Crystal & Symmetry & Method & Vibrational Helmholtz free energy at 50 K [meV per atom] & Vibrational Helmholtz free energy at 100 K [meV per atom] & Vibrational Helmholtz free energy at 200 K [meV per atom] & Vibrational Helmholtz free energy at 298 K [meV per atom] & Vibrational Helmholtz free energy at 600 K [meV per atom] & Vibrational Helmholtz free energy at 1000 K [meV per atom] \\
\hline
VCu3Te2S2 & Cmm2, no. 35 & r²SCAN & 34 & 30 & 12 & -18 & -149 & -383 \\
CaHI (calcium hydride iodide) & P4/nmm, no. 129 & r2SCAN+rVV10 & 70 & 66 & 49 & 23 & -90 & -292 \\
PrV2O9I & Pbcm, no. 57 & r²SCAN & 70 & 69 & 58 & 40 & -49 & -223 \\
L12 InPt3 & Pm-3m, no. 221 & r²SCAN & 20 & 14 & -13 & -51 & -213 & -487 \\
hexagonal GaPtMn & P63/mmc, no. 194 & r²SCAN & 26 & 21 & -2 & -36 & -183 & -438 \\
O3-nickel dioxide & - & r2SCAN+U+rVV10 & 89 & 89 & 84 & 75 & 15 & -117 \\
NiPd2Te2 & Ibam & r²SCAN & 22 & 16 & -10 & -47 & -206 & -475 \\
PdFeSbO6 & P-31c, no. 163 & r2SCAN+U & 74 & 73 & 66 & 53 & -22 & -176 \\
arsenopyrite-type RuSbTe & P21/c, no. 14 & r²SCAN & 30 & 27 & 9 & -20 & -152 & -386 \\
BaGeTeO6 & P-6c2, no. 188 & r²SCAN & 72 & 70 & 61 & 44 & -40 & -206 \\
AuLaCaTe3 & Cmcm, no. 63 & r2SCAN+rVV10 & 16 & 7 & -25 & -69 & -249 & -548 \\
Ta3AgO8 & Ibam, no. 72 & r²SCAN & 67 & 65 & 54 & 36 & -55 & -231 \\
NbLi2O3 & C2/m, no. 12 & r²SCAN & 68 & 67 & 60 & 46 & -34 & -194 \\
NaSH & P21/m & r²SCAN & 88 & 85 & 69 & 45 & -68 & -269 \\
HgGeS & P3m1, no. 156 & r2SCAN+rVV10 & 21 & 11 & -24 & -69 & -251 & -551 \\
Ag5PS4Cl2 & Amm2, no. 38 & r²SCAN & 29 & 22 & -5 & -42 & -199 & -465 \\
GaCd2AgTe4 & I-42m, no. 121 & r2SCAN+rVV10 & 18 & 10 & -21 & -63 & -237 & -528 \\
IrSe2F & R3m, no. 160 & r2SCAN+rVV10 & 37 & 33 & 16 & -12 & -139 & -367 \\
InAsSe & Pnma, no. 62 & r2SCAN+rVV10 & 24 & 18 & -7 & -43 & -198 & -464 \\
YPSe2S2 & P-1, no. 2 & r2SCAN+rVV10 & 40 & 36 & 18 & -10 & -136 & -361 \\
BaIn2P2 & P21/m & r2SCAN+rVV10 & 29 & 24 & 1 & -32 & -176 & -427 \\
Ag2InGaTe2Se2 & C2 & r2SCAN+rVV10 & 20 & 12 & -17 & -58 & -228 & -513 \\
SnZnCu2SeS3 & P1, no. 1 & r²SCAN & 33 & 29 & 10 & -20 & -153 & -389 \\
Cd2K2O3 & P21/c, no. 14 & r²SCAN & 39 & 34 & 16 & -13 & -142 & -371 \\